DFT results

r2SCAN+rVV10 predicts that a surface Si atom (bonded to 4 O; 2.9 Å below the surface's top heavy atom; one of 4 alike) of α-cristobalite SiO2(101) at a surface chlorine coverage of 4.9 nm⁻² has a shortest Si–O bond of 1.61 angstrom and a maximum bond distance r_max(Si–O) of 1.62 angstrom.